First-principles data

When Zr diffusing along the Σ11 (113)[1-10] STGB of fcc Al is calculated with RPBE (remark: the same calculation in r2SCAN missed its lab check), the segregation energy referenced to the solute's lowest-energy site in bulk Al (negative values favor segregation) is -0.33 eV.